Relaxed structures from a DFT study of Be on Ga's site at the As core of the perfect 60° dislocation in GaAs (F-43m)

They can include metastable forms and reference structures, such as a clean host or a free molecule. Learned potentials proposed many of the starting structures, and made any amorphous part.

The defect in the dipole's cell (As288BeGa287, charge -1), relaxed in r2SCAN:
576
Lattice="18.9511 -19.7375 -0.8986 22.6495 19.7375 0.508 0 0 16.0337" pbc="T T T"
As 24.827 -0.429 -0.21
As 23.019 -3.705 0.029
Ga 18.349 -2.874 0.029
Ga 25.323 -2.867 0.029
As 16.11 -3.739 0.107
As 20.653 -16.857 0.195
Ga 23.037 -16.025 0.188
As 23.196 -13.556 0.228
Ga 25.562 -12.766 0.247
As 25.61 -10.273 0.234
Ga 20.931 -9.447 0.221
As 20.876 -6.987 0.169
As 27.959 -6.918 0.217
Ga 16.272 -6.178 0.229
Ga 23.182 -6.168 0.15
As 30.335 -3.431 0.196
Ga 16.128 -16.033 0.255
As 16.281 -13.58 0.316
Ga 18.584 -12.733 0.256
As 18.626 -10.277 0.261
Ga 27.956 -9.439 0.281
Ga 30.299 -5.99 0.28
Ga 11.668 -3.081 0.268
Ga 14.082 -9.497 0.385
As 14.031 -7.083 0.391
As 11.788 -10.283 0.494
Ga 32.873 -2.735 0.493
Ga 9.488 -6.351 0.593
As 40.43 -0.434 0.648
As 7.172 -7.038 0.702
As 9.476 -3.962 0.698
As 33.499 -0.314 0.731
Ga 35.909 0.45 0.683
Ga 5.189 -2.847 0.848
As 36.464 2.872 0.827
Ga 34.447 7.049 0.949
As 5.765 -0.428 1.031
Ga 1.208 0.443 1.023
Ga 32.14 3.974 1.001
Ga 8.203 0.386 1.068
As 8.851 2.784 1.134
As 29.904 3.114 1.14
As 32.134 6.362 1.051
Ga 29.82 10.292 1.149
Ga 27.565 7.083 1.235
As 27.527 9.504 1.247
Ga 11.411 3.469 1.286
As 11.325 6.013 1.271
Ga 13.661 6.926 1.338
As 13.66 9.45 1.285
Ga 22.975 10.288 1.346
Ga 25.337 13.598 1.326
Ga 25.448 3.75 1.415
As 18.409 6.157 1.417
As 25.317 6.195 1.352
Ga 20.712 6.988 1.407
As 20.671 9.45 1.376
Ga 16.003 10.276 1.353
As 23.031 12.744 1.371
As 16.063 12.765 1.355
Ga 18.423 13.561 1.393
As 25.514 16.05 1.401
As 14.4 -0.489 1.535
As 16.263 2.838 1.486
As 23.216 2.865 1.514
Ga 18.558 3.689 1.508
As 18.62 16.025 1.45
Ga 20.996 16.867 1.452
Ga 16.65 0.382 1.703
As 21.389 -0.436 1.792
As 28.274 -0.353 1.785
Ga 23.636 0.428 1.759
Ga 21.803 -2.879 2.01
As 19.53 -3.715 2.05
As 26.606 -3.653 2.078
Ga 14.922 -2.867 2.062
Ga 28.95 -2.767 2.131
Ga 30.269 0.91 2.069
As 17.205 -16.881 2.245
Ga 19.542 -16.017 2.205
Ga 22.046 -12.729 2.233
As 22.096 -10.263 2.228
Ga 24.427 -9.449 2.228
As 17.425 -7.005 2.231
As 24.391 -6.973 2.171
Ga 19.705 -6.167 2.17
Ga 26.718 -6.135 2.198
As 19.714 -13.557 2.252
Ga 15.19 -12.734 2.339
As 29.121 -10.315 2.306
Ga 17.489 -9.451 2.273
As 31.475 -6.884 2.315
As 12.74 -3.811 2.334
As 15.21 -10.304 2.372
Ga 12.871 -6.232 2.381
Ga 10.645 -9.508 2.52
Ga 33.852 -6.119 2.455
As 34.011 -3.633 2.503
As 10.619 -7.108 2.574
Ga 36.447 -2.859 2.56
Ga 6.084 -6.198 2.732
As 36.964 -0.428 2.674
Ga 39.346 0.424 2.656
As 6.175 -3.766 2.828
Ga 8.483 -3.085 2.757
Ga 32.572 0.736 2.781
Ga 35.467 3.795 2.852
As 35.544 6.217 2.932
As 9.11 -0.727 3.041
As 2.286 -0.41 3.017
Ga 4.678 0.437 3.033
As 33.175 3.091 2.974
As 5.217 2.869 3.09
Ga 7.667 3.632 3.134
Ga 31 7.125 3.078
As 30.97 9.526 3.132
Ga 28.763 3.911 3.163
As 7.765 6.122 3.164
As 28.722 6.318 3.221
Ga 10.147 6.891 3.253
As 24.116 9.462 3.342
Ga 12.49 10.32 3.268
Ga 26.397 10.314 3.268
As 26.432 12.749 3.312
As 12.686 2.714 3.354
As 26.601 2.919 3.426
Ga 15.003 3.639 3.448
As 14.885 6.128 3.37
As 21.884 6.164 3.416
Ga 17.209 6.971 3.407
Ga 24.162 7.013 3.36
As 17.181 9.449 3.366
Ga 19.509 10.268 3.38
As 19.572 12.734 3.394
Ga 21.902 13.569 3.384
As 22.099 16.026 3.445
Ga 24.437 16.896 3.418
Ga 13.204 0.245 3.488
As 19.769 2.861 3.539
Ga 22.04 3.707 3.502
Ga 20.156 0.414 3.74
Ga 27.049 0.504 3.74
As 17.897 -0.44 3.751
As 24.832 -0.429 3.805
As 23.022 -3.705 4.043
Ga 18.329 -2.873 4.024
Ga 25.326 -2.867 4.041
As 16.084 -3.728 4.09
As 20.649 -16.856 4.199
Ga 23.033 -16.02 4.197
As 23.195 -13.552 4.235
As 25.61 -10.268 4.244
Ga 20.933 -9.449 4.233
As 20.878 -6.989 4.182
As 27.96 -6.919 4.227
Ga 16.264 -6.17 4.226
Ga 23.184 -6.169 4.162
As 30.337 -3.432 4.205
Ga 16.13 -16.037 4.265
As 16.284 -13.584 4.327
Ga 25.56 -12.759 4.262
Ga 18.586 -12.735 4.266
As 18.628 -10.278 4.273
Ga 27.958 -9.441 4.293
Ga 30.3 -5.99 4.289
Ga 14.071 -9.467 4.377
As 14.009 -7.043 4.371
Ga 11.655 -3.019 4.389
As 11.171 -0.641 4.389
As 11.787 -10.279 4.504
Ga 32.874 -2.735 4.502
Ga 9.479 -6.361 4.607
As 40.416 -0.436 4.646
As 7.165 -7.043 4.715
As 9.477 -3.98 4.725
As 33.502 -0.314 4.741
Ga 35.913 0.45 4.692
As 36.465 2.872 4.836
Ga 5.176 -2.852 4.858
As 5.723 -0.437 5.042
Ga 8.166 0.329 5.023
Ga 1.184 0.447 5.016
Ga 32.142 3.976 5.01
Ga 34.449 7.053 4.957
As 8.834 2.748 5.139
As 29.906 3.115 5.149
As 32.135 6.365 5.059
Ga 27.563 7.081 5.243
Ga 29.817 10.288 5.159
Ga 11.37 3.45 5.309
As 11.32 6.003 5.281
As 13.658 9.446 5.294
As 27.525 9.501 5.256
Ga 25.334 13.593 5.333
Ga 25.445 3.747 5.424
As 18.406 6.156 5.426
As 25.315 6.192 5.36
Ga 13.655 6.922 5.351
Ga 20.711 6.985 5.416
As 20.669 9.447 5.384
Ga 16.001 10.273 5.362
Ga 22.974 10.285 5.354
As 23.028 12.741 5.378
As 16.061 12.762 5.363
Ga 18.421 13.559 5.4
As 25.505 16.044 5.405
As 16.258 2.838 5.501
As 23.211 2.863 5.523
Ga 18.556 3.689 5.519
As 18.616 16.023 5.456
Ga 20.99 16.865 5.456
As 14.459 -0.525 5.637
Ga 16.691 0.389 5.72
As 21.356 -0.436 5.79
As 28.279 -0.353 5.795
Ga 23.614 0.424 5.761
Ga 21.79 -2.877 6.013
As 19.514 -3.711 6.05
As 26.609 -3.654 6.088
Ga 14.937 -2.919 6.096
Ga 28.952 -2.767 6.141
Ga 30.272 0.912 6.081
Ga 19.545 -16.021 6.216
Ga 22.048 -12.733 6.245
As 22.098 -10.266 6.238
Ga 24.429 -9.451 6.241
As 17.414 -6.997 6.235
As 24.393 -6.974 6.181
Ga 19.696 -6.164 6.175
Ga 26.72 -6.136 6.208
As 17.208 -16.887 6.253
As 19.717 -13.561 6.262
Ga 15.186 -12.723 6.34
As 29.122 -10.324 6.318
Ga 17.484 -9.445 6.278
As 31.475 -6.886 6.324
As 15.201 -10.287 6.366
Ga 12.873 -6.26 6.399
As 12.752 -3.85 6.381
Ga 10.641 -9.51 6.533
Ga 33.852 -6.121 6.464
As 34.012 -3.634 6.512
As 10.613 -7.114 6.589
Ga 36.448 -2.86 6.569
Ga 6.074 -6.201 6.744
As 36.97 -0.43 6.683
Ga 39.355 0.419 6.668
As 6.157 -3.773 6.838
Ga 8.463 -3.089 6.772
Ga 32.576 0.737 6.789
Ga 35.468 3.797 6.86
As 35.544 6.219 6.94
As 2.234 -0.415 7.011
Ga 4.601 0.446 7.013
As 33.177 3.092 6.982
As 9.021 -0.721 7.062
As 5.206 2.865 7.093
Ga 7.663 3.617 7.144
Ga 30.999 7.122 7.087
As 30.967 9.523 7.141
Ga 28.762 3.909 7.17
As 7.763 6.113 7.168
As 28.72 6.316 7.229
Ga 10.145 6.878 7.269
Ga 12.488 10.317 7.279
Ga 26.393 10.31 7.277
As 26.424 12.745 7.321
As 12.67 2.701 7.365
As 26.599 2.918 7.434
As 14.878 6.12 7.381
As 21.882 6.162 7.425
Ga 17.203 6.965 7.418
Ga 24.159 7.01 7.368
As 17.177 9.444 7.375
As 24.112 9.459 7.351
Ga 19.505 10.264 7.388
As 19.567 12.73 7.401
Ga 21.896 13.565 7.391
Ga 24.422 16.889 7.421
Ga 13.153 0.235 7.536
As 19.764 2.859 7.55
Ga 14.989 3.631 7.465
Ga 22.036 3.705 7.512
As 22.087 16.021 7.45
Ga 27.042 0.502 7.743
As 17.885 -0.44 7.786
As 24.823 -0.43 7.806
Ga 20.148 0.412 7.759
As 23.014 -3.704 8.046
Ga 18.331 -2.874 8.036
Ga 25.32 -2.867 8.045
As 16.091 -3.738 8.126
As 20.651 -16.86 8.211
Ga 23.036 -16.03 8.209
As 23.197 -13.56 8.247
Ga 20.931 -9.448 8.239
As 20.874 -6.987 8.185
As 27.961 -6.922 8.236
Ga 16.264 -6.178 8.244
Ga 23.181 -6.168 8.168
As 30.338 -3.433 8.214
Ga 16.131 -16.038 8.269
As 16.284 -13.585 8.325
Ga 25.564 -12.771 8.272
Ga 18.586 -12.734 8.273
As 18.625 -10.276 8.277
As 25.611 -10.276 8.254
Ga 27.959 -9.445 8.302
Ga 30.3 -5.992 8.298
Ga 14.072 -9.477 8.387
As 14.011 -7.057 8.388
Ga 11.625 -3.021 8.401
As 11.101 -0.651 8.392
As 11.786 -10.281 8.515
Ga 32.876 -2.735 8.511
Ga 9.471 -6.355 8.62
As 7.16 -7.046 8.724
As 9.451 -3.978 8.746
As 40.422 -0.438 8.664
As 33.506 -0.314 8.748
Ga 35.917 0.449 8.701
As 36.466 2.871 8.843
Ga 5.148 -2.862 8.866
As 5.599 -0.438 9.015
Ga 7.991 0.266 9.038
Ga 1.194 0.442 9.04
Ga 32.141 3.975 9.018
Ga 34.447 7.051 8.967
As 8.797 2.694 9.137
As 32.134 6.363 9.067
As 29.905 3.114 9.156
Ga 29.814 10.286 9.168
Ga 11.341 3.393 9.338
As 11.316 5.97 9.295
Ga 27.562 7.08 9.251
As 13.654 9.438 9.303
As 27.522 9.499 9.265
Ga 25.323 13.588 9.342
Ga 25.444 3.746 9.432
As 18.401 6.149 9.436
As 25.314 6.191 9.368
Ga 13.645 6.91 9.364
Ga 20.705 6.981 9.425
As 20.665 9.443 9.392
Ga 15.997 10.269 9.371
Ga 22.969 10.281 9.362
As 23.02 12.736 9.386
As 16.06 12.759 9.372
Ga 18.42 13.557 9.409
As 25.485 16.036 9.412
As 16.245 2.829 9.514
As 23.211 2.863 9.531
Ga 18.546 3.681 9.529
As 18.616 16.022 9.467
Ga 20.992 16.863 9.468
As 14.385 -0.522 9.744
As 21.363 -0.436 9.798
As 28.275 -0.354 9.799
Ga 16.636 0.375 9.75
Ga 23.618 0.424 9.768
Ga 21.793 -2.878 10.022
As 19.518 -3.71 10.061
As 26.605 -3.654 10.093
Ga 14.929 -2.91 10.122
Ga 28.949 -2.768 10.146
Ga 30.27 0.908 10.082
Ga 19.544 -16.022 10.225
As 22.096 -10.266 10.245
Ga 24.427 -9.452 10.246
As 17.419 -6.998 10.249
As 24.39 -6.975 10.187
Ga 19.699 -6.164 10.182
Ga 26.717 -6.136 10.213
As 17.206 -16.883 10.263
As 19.715 -13.561 10.269
Ga 15.191 -12.739 10.343
Ga 22.047 -12.733 10.251
As 29.122 -10.329 10.326
Ga 17.487 -9.447 10.288
As 31.476 -6.888 10.332
As 15.212 -10.31 10.364
Ga 12.862 -6.267 10.407
As 12.745 -3.856 10.383
Ga 10.638 -9.511 10.543
Ga 33.852 -6.121 10.472
As 34.013 -3.635 10.521
As 10.603 -7.114 10.601
Ga 36.45 -2.86 10.579
Ga 6.073 -6.191 10.749
As 36.971 -0.429 10.694
Ga 39.356 0.422 10.681
As 6.166 -3.767 10.838
Ga 8.451 -2.981 10.768
Ga 32.574 0.735 10.795
As 9.119 -0.663 10.946
Ga 35.467 3.793 10.868
As 35.544 6.215 10.947
As 2.254 -0.416 11.042
As 33.175 3.09 10.99
Ga 4.633 0.434 11.064
As 5.213 2.858 11.109
Ga 7.678 3.601 11.144
Ga 30.997 7.121 11.095
As 30.965 9.52 11.149
Ga 28.761 3.908 11.178
As 7.767 6.101 11.181
As 28.719 6.315 11.237
Ga 10.148 6.869 11.274
Ga 12.487 10.315 11.286
Ga 26.392 10.312 11.284
As 26.425 12.746 11.328
As 12.667 2.637 11.405
As 26.599 2.917 11.441
As 14.873 6.11 11.39
As 21.882 6.162 11.433
Ga 17.198 6.961 11.426
Ga 24.159 7.011 11.376
As 17.176 9.442 11.384
As 24.112 9.459 11.358
Ga 19.504 10.263 11.397
As 19.567 12.73 11.411
Ga 21.896 13.565 11.402
Ga 24.424 16.889 11.436
Ga 14.971 3.614 11.48
Ga 22.037 3.705 11.519
As 22.089 16.022 11.463
As 19.765 2.86 11.557
As 17.894 -0.439 11.792
As 24.826 -0.43 11.813
Ga 13.257 0.178 11.821
Ga 20.153 0.413 11.763
Ga 27.044 0.502 11.751
Ga 18.332 -2.871 12.045
As 16.09 -3.724 12.146
As 23.016 -3.705 12.054
Ga 25.321 -2.868 12.053
As 20.651 -16.859 12.222
Ga 23.036 -16.028 12.215
Ga 20.931 -9.448 12.247
As 20.875 -6.987 12.194
As 27.959 -6.92 12.242
Ga 23.181 -6.168 12.176
As 30.336 -3.432 12.221
Ga 16.13 -16.035 12.281
As 16.282 -13.582 12.339
As 23.196 -13.559 12.254
Ga 25.563 -12.77 12.275
Ga 18.585 -12.735 12.281
As 18.626 -10.279 12.287
As 25.61 -10.276 12.26
Ga 27.957 -9.443 12.305
Ga 16.265 -6.169 12.255
Ga 30.3 -5.991 12.304
Ga 14.083 -9.509 12.38
As 14.032 -7.099 12.365
As 11.788 -10.287 12.521
Ga 11.679 -3.112 12.451
Ga 32.875 -2.735 12.518
Ga 9.46 -6.343 12.629
As 7.155 -7.048 12.729
As 9.448 -3.961 12.722
As 11.199 -0.756 12.7
As 40.427 -0.435 12.678
Ga 35.915 0.449 12.709
As 33.503 -0.314 12.757
Ga 5.164 -2.85 12.859
As 36.465 2.872 12.853
As 5.723 -0.445 13.045
Ga 8.185 0.281 12.968
Ga 32.14 3.973 13.026
Ga 34.446 7.047 12.973
Ga 1.201 0.442 13.059
As 32.133 6.361 13.075
As 8.845 2.718 13.156
As 29.904 3.114 13.164
Ga 29.812 10.285 13.175
As 11.326 5.981 13.306
Ga 27.561 7.079 13.259
As 13.658 9.443 13.311
As 27.521 9.498 13.272
Ga 25.33 13.593 13.349
Ga 11.389 3.415 13.367
Ga 25.445 3.747 13.44
As 18.408 6.16 13.443
As 25.314 6.191 13.376
Ga 13.652 6.917 13.37
Ga 20.711 6.988 13.433
As 20.669 9.449 13.401
Ga 16 10.271 13.379
Ga 22.973 10.286 13.371
As 23.026 12.741 13.396
As 16.062 12.762 13.381
Ga 18.422 13.559 13.419
As 25.498 16.042 13.423
As 16.263 2.835 13.52
As 23.212 2.863 13.538
Ga 18.552 3.694 13.535
As 18.619 16.024 13.477
Ga 20.995 16.866 13.48
As 21.369 -0.435 13.806
As 28.275 -0.354 13.807
Ga 16.724 0.385 13.789
Ga 23.622 0.424 13.774
As 14.485 -0.433 13.936
Ga 21.795 -2.877 14.03
As 19.521 -3.711 14.069
As 26.606 -3.654 14.101
Ga 14.942 -2.86 14.142
Ga 30.269 0.909 14.091
Ga 19.544 -16.019 14.234
As 24.391 -6.974 14.195
Ga 19.699 -6.163 14.191
Ga 26.717 -6.135 14.221
Ga 28.949 -2.768 14.155
As 17.206 -16.882 14.273
As 19.714 -13.559 14.278
Ga 22.046 -12.732 14.258
As 22.096 -10.265 14.253
As 29.121 -10.318 14.331
Ga 24.427 -9.452 14.253
Ga 17.485 -9.449 14.296
As 17.42 -7.002 14.255
As 31.476 -6.884 14.34
Ga 15.188 -12.729 14.359
As 15.205 -10.297 14.387
Ga 12.917 -6.372 14.403
As 12.837 -3.993 14.37
Ga 10.637 -9.515 14.547
Ga 33.852 -6.119 14.48
As 34.012 -3.633 14.529
As 10.619 -7.119 14.594
Ga 36.449 -2.859 14.588
As 36.969 -0.428 14.703
Ga 39.353 0.423 14.69
Ga 6.074 -6.202 14.758
As 6.149 -3.772 14.845
Ga 8.448 -3.082 14.773
Ga 32.572 0.735 14.804
Ga 35.466 3.794 14.877
As 33.175 3.09 14.998
As 35.543 6.216 14.956
As 8.984 -0.691 15.089
As 2.288 -0.414 15.052
Ga 4.682 0.433 15.055
As 5.218 2.864 15.114
Ga 7.671 3.61 15.136
Ga 30.997 7.118 15.103
Ga 28.761 3.908 15.187
As 7.768 6.109 15.185
As 28.719 6.315 15.246
As 30.964 9.518 15.156
As 11.412 -0.864 15.293
Ga 10.147 6.887 15.271
Ga 12.489 10.32 15.292
Ga 26.395 10.312 15.293
As 26.425 12.746 15.338
As 12.692 2.607 15.412
As 14.881 6.114 15.394
As 21.885 6.167 15.441
Ga 17.203 6.965 15.433
Ga 24.162 7.013 15.385
As 17.179 9.445 15.392
As 24.114 9.462 15.367
Ga 19.507 10.267 15.406
As 19.571 12.733 15.42
Ga 21.901 13.568 15.411
Ga 24.437 16.894 15.446
As 26.599 2.917 15.45
Ga 14.97 3.618 15.478
Ga 22.042 3.71 15.528
As 22.099 16.025 15.473
As 19.773 2.863 15.564
Be 13.258 0.385 15.68
As 17.953 -0.44 15.82
Ga 20.193 0.42 15.789
Ga 27.045 0.502 15.76
